DFT results

According to DFT-r2SCAN, LaZrTa3O11 [C2] has a computed E_gap of 3.86 eV.